Q: What does DFT-r2SCAN give for Al1 La3 O1 [Pm-3m] ([110]–[001] shear strain: +3.38%)?
A: The mean nearest-neighbor separation is 2.720 Å, the distance from oxygen to the closest atom in its first coordination shell is 2.520 Å and the longest O bond length in the first coordination shell is 2.520 Å.